Simulation summary

According to MACE-MPA-0 (machine-learned potential), Ta<sub>3</sub>V<sub>4</sub> [I4/mmm] has a G<sub>H</sub> of 34.32 GPa, a Young's modulus (Voigt–Reuss–Hill average) of 96.62 GPa, an elastic constant C<sub>11</sub> of 261.3 GPa, an elastic constant C<sub>12</sub> of 132.6 GPa, an elastic constant C<sub>13</sub> of 129.6 GPa and an elastic constant C<sub>33</sub> of 262.1 GPa. According to PET-OMAD-S (machine-learned potential), K<sub>2</sub>SrCdSb<sub>2</sub> [P-4m2] has a G<sub>H</sub> of 10.74 GPa, a Young's modulus (Voigt–Reuss–Hill average) of 27.34 GPa, an elastic constant C<sub>11</sub> of 37.12 GPa, an elastic constant C<sub>12</sub> of 12.40 GPa, an elastic constant C<sub>13</sub> of 12.27 GPa and an elastic constant C<sub>33</sub> of 33.10 GPa. At the MACE-MPA-0 (machine-learned potential) level, Sc<sub>3</sub>Al<sub>2</sub>Ga<sub>2</sub>N<sub>7</sub> [R3m] shows a G<sub>H</sub> of 114.9 GPa, a Young's modulus (Voigt–Reuss–Hill average) of 293.7 GPa, an elastic constant C<sub>11</sub> of 426.0 GPa, an elastic constant C<sub>12</sub> of 150.0 GPa, an elastic constant C<sub>13</sub> of 93.79 GPa and an elastic constant C<sub>33</sub> of 455.7 GPa. At the PET-MAD-S 1.6 (machine-learned potential) level, CdZn<sub>3</sub>S<sub>2</sub>Se<sub>2</sub> [Pmm2] shows a G<sub>H</sub> of 26.37 GPa, a Young's modulus (Voigt–Reuss–Hill average) of 69.53 GPa, a Poisson's ratio (Voigt–Reuss–Hill average) of 0.318, a polycrystalline P-wave velocity of 4.492 km s⁻¹, a transverse wave speed c<sub>T</sub> in a polycrystalline solid of 2.320 km s⁻¹ and a Debye temperature derived from elastic moduli of 274.0 K. At the r2SCAN meta-GGA level, BaHfAs<sub>2</sub>O<sub>8</sub> [P-3m1] (in the BaHfV<sub>2</sub>O<sub>8</sub> lattice) shows a G<sub>H</sub> of 39.35 GPa, a Young's modulus (Voigt–Reuss–Hill average) of 98.07 GPa, an elastic constant C<sub>11</sub> of 152.3 GPa, an elastic constant C<sub>12</sub> of 65.93 GPa and an elastic constant C<sub>13</sub> of 23.85 GPa. At the DFT (PBEsol) level, BaCaPt [P4/nmm] shows a G<sub>H</sub> of 13.69 GPa, a Young's modulus (Voigt–Reuss–Hill average) of 36.67 GPa, an elastic constant C<sub>11</sub> of 57.05 GPa, an elastic constant C<sub>12</sub> of 22.38 GPa, an elastic constant C<sub>13</sub> of 32.44 GPa and an elastic constant C<sub>33</sub> of 53.89 GPa. At the PET-OMAD-S (machine-learned potential) level, Li3PtPd8 [R-3m] shows a G<sub>H</sub> of 48.64 GPa, a Young's modulus (Voigt–Reuss–Hill average) of 129.5 GPa, an elastic constant C<sub>11</sub> of 198.5 GPa, an elastic constant C<sub>12</sub> of 84.50 GPa, an elastic constant C<sub>13</sub> of 84.70 GPa and an elastic constant C<sub>33</sub> of 251.7 GPa. At the MACE-MPA-0 (machine-learned potential) level, BiGa2FeO6 [R3] (remark: not the ground state) shows a G<sub>H</sub> of 52.56 GPa, a Young's modulus (Voigt–Reuss–Hill average) of 140.4 GPa, an elastic constant C<sub>11</sub> of 250.0 GPa, an elastic constant C<sub>12</sub> of 134.4 GPa, an elastic constant C<sub>13</sub> of 83.66 GPa and an elastic constant C<sub>33</sub> of 200.2 GPa. At the PET-OMat-S (machine-learned potential) level, Ta<sub>2</sub>VN<sub>3</sub> [P-6] shows a G<sub>H</sub> of 149.0 GPa, a Young's modulus (Voigt–Reuss–Hill average) of 379.9 GPa, an elastic constant C<sub>11</sub> of 461.6 GPa, an elastic constant C<sub>12</sub> of 213.1 GPa, an elastic constant C<sub>13</sub> of 149.0 GPa and an elastic constant C<sub>33</sub> of 583.5 GPa. At the DFT (PBEsol) level, NaO<sub>2</sub>Cl [C2/c] shows a G<sub>H</sub> of 11.57 GPa, a Young's modulus (Voigt–Reuss–Hill average) of 29.86 GPa, a Poisson's ratio (Voigt–Reuss–Hill average) of 0.291, a polycrystalline P-wave velocity of 3.949 km s⁻¹ and a transverse wave speed c<sub>T</sub> in a polycrystalline solid of 2.144 km s⁻¹. At the SevenNet-l3i5 (machine-learned potential) level, Cu<sub>5</sub>PdNi<sub>2</sub> [I4/mmm] shows a G<sub>H</sub> of 51.83 GPa, a Young's modulus (Voigt–Reuss–Hill average) of 141.1 GPa, an elastic constant C<sub>11</sub> of 211.5 GPa, an elastic constant C<sub>12</sub> of 144.9 GPa, an elastic constant C<sub>13</sub> of 154.1 GPa and an elastic constant C<sub>33</sub> of 195.8 GPa. According to PET-MAD-S 1.6 (machine-learned potential), V<sub>2</sub>CS [P6<sub>3</sub>/mmc] has a G<sub>H</sub> of 107.3 GPa, a Young's modulus (Voigt–Reuss–Hill average) of 268.4 GPa, an elastic constant C<sub>11</sub> of 304.8 GPa, an elastic constant C<sub>12</sub> of 112.9 GPa, an elastic constant C<sub>13</sub> of 106.5 GPa and an elastic constant C<sub>33</sub> of 355.1 GPa. According to PET-OMat-S (machine-learned potential), Hf<sub>6</sub>SnBi<sub>2</sub> [P-62m] has a G<sub>H</sub> of 29.53 GPa, a Young's modulus (Voigt–Reuss–Hill average) of 81.09 GPa, an elastic constant C<sub>11</sub> of 146.3 GPa, an elastic constant C<sub>12</sub> of 97.57 GPa, an elastic constant C<sub>13</sub> of 89.88 GPa and an elastic constant C<sub>33</sub> of 119.5 GPa. At the DFT (PBEsol) level, YbSb2O4I [P4/mmm] shows a G<sub>H</sub> of 45.21 GPa, a Young's modulus (Voigt–Reuss–Hill average) of 113.5 GPa, an elastic constant C<sub>11</sub> of 185.8 GPa, an elastic constant C<sub>12</sub> of 89.03 GPa, an elastic constant C<sub>13</sub> of 27.30 GPa and an elastic constant C<sub>33</sub> of 97.93 GPa. At the MACE-MPA-0 (machine-learned potential) level, MgCdHg<sub>2</sub>Te<sub>4</sub> [I-4m2] shows a G<sub>H</sub> of 13.03 GPa, a Young's modulus (Voigt–Reuss–Hill average) of 34.66 GPa, an elastic constant C<sub>11</sub> of 72.04 GPa, an elastic constant C<sub>12</sub> of 29.23 GPa, an elastic constant C<sub>13</sub> of 22.01 GPa and an elastic constant C<sub>33</sub> of 36.84 GPa. According to MACE-MPA-0 (machine-learned potential), NaSnCl<sub>3</sub> [Cm] has a G<sub>H</sub> of 5.00 GPa, a Young's modulus (Voigt–Reuss–Hill average) of 12.83 GPa, a Poisson's ratio (Voigt–Reuss–Hill average) of 0.281, a polycrystalline P-wave velocity of 2.501 km s⁻¹, a transverse wave speed c<sub>T</sub> in a polycrystalline solid of 1.379 km s⁻¹ and a Debye temperature derived from elastic moduli of 145.2 K. At the PET-OMAD-S (machine-learned potential) level, Cu<sub>2</sub>HgSiS<sub>2</sub>Te<sub>2</sub> [Fmm2] shows a G<sub>H</sub> of 20.78 GPa, a Young's modulus (Voigt–Reuss–Hill average) of 55.87 GPa, a Poisson's ratio (Voigt–Reuss–Hill average) of 0.344, a polycrystalline P-wave velocity of 3.787 km s⁻¹, a transverse wave speed c<sub>T</sub> in a polycrystalline solid of 1.845 km s⁻¹ and a Debye temperature derived from elastic moduli of 217.1 K. At the MACE-MPA-0 (machine-learned potential) level, Co12Ag3Pd [P-6m2] shows a G<sub>H</sub> of 67.60 GPa, a Young's modulus (Voigt–Reuss–Hill average) of 177.8 GPa, an elastic constant C<sub>11</sub> of 281.7 GPa, an elastic constant C<sub>12</sub> of 136.6 GPa, an elastic constant C<sub>13</sub> of 82.30 GPa and an elastic constant C<sub>33</sub> of 283.4 GPa. According to PET-OMAD-S (machine-learned potential), Zn<sub>4</sub>S<sub>2</sub>SeTe [Aem2] has a G<sub>H</sub> of 29.20 GPa, a Young's modulus (Voigt–Reuss–Hill average) of 75.93 GPa, a highest Γ-point phonon frequency of the simulation cell of 309.2 cm⁻¹, a relative energy vs. I-42m ordering of -7.290 meV atom⁻¹, a Poisson's ratio (Voigt–Reuss–Hill average) of 0.300 and a polycrystalline P-wave velocity of 4.509 km s⁻¹. According to DFT (PBEsol), Be<sub>2</sub>Si<sub>2</sub>P<sub>3</sub>As [C2] has a G<sub>H</sub> of 66.61 GPa, a Young's modulus (Voigt–Reuss–Hill average) of 161.6 GPa, a Poisson's ratio (Voigt–Reuss–Hill average) of 0.213, a polycrystalline P-wave velocity of 7.890 km s⁻¹ and a transverse wave speed c<sub>T</sub> in a polycrystalline solid of 4.764 km s⁻¹. According to r2SCAN meta-GGA, CoPSe [P2<sub>1</sub>3] (in the CoPS lattice) has a G<sub>H</sub> of 152.0 GPa, a Young's modulus (Voigt–Reuss–Hill average) of 372.4 GPa, an elastic constant C<sub>11</sub> of 490.9 GPa, an elastic constant C<sub>12</sub> of 93.58 GPa and an elastic constant C<sub>44</sub> of 126.9 GPa. At the PET-OMat-S (machine-learned potential) level, Sc<sub>4</sub>SiSe<sub>3</sub> [Cmmm] shows a G<sub>H</sub> of 45.52 GPa, a Young's modulus (Voigt–Reuss–Hill average) of 114.5 GPa, a Poisson's ratio (Voigt–Reuss–Hill average) of 0.258, a polycrystalline P-wave velocity of 5.584 km s⁻¹, a transverse wave speed c<sub>T</sub> in a polycrystalline solid of 3.191 km s⁻¹ and a Debye temperature derived from elastic moduli of 384.8 K. At the PET-OMat-S (machine-learned potential) level, Ta<sub>2</sub>Ru<sub>7</sub>Co [P3m1] shows a G<sub>H</sub> of 80.14 GPa, a Young's modulus (Voigt–Reuss–Hill average) of 216.9 GPa, an elastic constant C<sub>11</sub> of 389.1 GPa, an elastic constant C<sub>12</sub> of 188.5 GPa, an elastic constant C<sub>13</sub> of 155.5 GPa and an elastic constant C<sub>33</sub> of 438.4 GPa. According to MACE-MPA-0 (machine-learned potential), MnCo<sub>2</sub>Al<sub>3</sub> [P4/mmm] has a G<sub>H</sub> of 90.32 GPa, a Young's modulus (Voigt–Reuss–Hill average) of 223.6 GPa, an elastic constant C<sub>11</sub> of 263.8 GPa, an elastic constant C<sub>12</sub> of 90.96 GPa, an elastic constant C<sub>13</sub> of 111.2 GPa and an elastic constant C<sub>33</sub> of 158.2 GPa.